compound & symmetry & functional & remark & TO phonon at Γ [cm⁻¹] & measured \\
\hline
cubic silicon diphosphate & Pa-3 & HSEsol & the highest polar mode's & 1246 & - \\
Rb2ZrF6 & P-3m1 & DFT-r2SCAN & the highest polar mode's & 500 & - \\
inverse spinel diiron nickel tetraoxide & Imma & PBE0 & the highest polar mode's & 691 & - \\
rock-salt baria & Fm-3m & r²SCAN0 & - & 119 & zone-centre TO phonon = 4.32 THz, or 144 cm⁻¹ (rock salt, 300 K, inelastic neutron scattering) \\
scheelite calcium wolframate & - & PBE+U & the highest polar mode's & 763 & - \\
zinc-blende ZnS & F-43m & vdW-DF3-opt2 & - & 271 & zone-centre TO phonon = 278 cm⁻¹ (zincblende, Raman) \\
potassium lead chloride (KPb$_2$Cl$_5$) & P2$_1$/c & revPBE & the highest polar mode's & 204 & - \\
ordered chalcopyrite zinc tin diphosphide & - & DFT (LDA) & the highest polar mode's & 358 & - \\